Simulation summary

According to DFT (LDA), Ca4SbAsSe [P3m1, trigonal] (remark: doubtful: it includes the strain energy of another functional's geometry) has an energy relative to the composition-weighted average of Ca4Sb2Se and Ca4As2Se in their P-6m2 forms of 0.918 meV atom⁻¹.